First-principles data

crystal, symmetry, case, functional, result
Cu13Ga2, P-1, (03-1) surface, the study of adsorption in BEEF-vdW (on RPBE's structures), BEEF-vdW ensemble standard deviation of the OH adsorption energy 0.22 eV; BEEF-vdW ensemble uncertainty in the Cl adsorption energy 0.13 eV; σ_BEEF-vdW(ΔE_ads(Cl) − ΔE_ads(OH)) 0.17 eV
E-phase NiTiSi, -, "(210) face, slab: large", the study of adsorption in BEEF-vdW (on RPBE's structures), BEEF-vdW ensemble standard deviation of the OH adsorption energy 0.22 eV
Pd6CuSn2, P42/mnm, (301) surface, the study of adsorption in BEEF-vdW (on RPBE's structures), BEEF-vdW ensemble standard deviation of the OH adsorption energy 0.14 eV; BEEF-vdW ensemble standard deviation of the OOH adsorption energy 0.30 eV; BEEF-vdW error estimate for the adsorption energy of OH relative to that of OOH 0.21 eV